With GGA-PBEsol, we obtain for the (010) surface of Nb3CAs (Cmcm) a surface energy of 1.89 J/m2.